{"formula": "tetragonal LiPt3CdZn3", "sg": "P-4m2", "xc": "WC", "density of states within about 0.4 eV of the Fermi level [states/eV per atom]": 0.322}